DFT results

[r²SCAN+rVV10] SnIn₂ (space group P3̄m1, no. 164), (101̄1) surface: surface energy γ = 0.52 J/m^2
[r2SCAN] Hf₃Sc₂Si₃C (space group P6₃/mcm, no. 193), (101̄2) surface: surface energy γ = 1.83 J/m^2